| formula | symmetry | functional | density of states within about 0.2 eV of the Fermi level [states/eV per atom] |
|---|---|---|---|
| In<sub>2</sub>B<sub>2</sub>PSb<sub>3</sub> | P-4m2 | TPSS | 0.083 |